With DFT (PBEsol), we obtain for the (10-10) Al3IrTa2 surface (space group P63/mmc) a surface energy per unit area of 2.08 J/m2.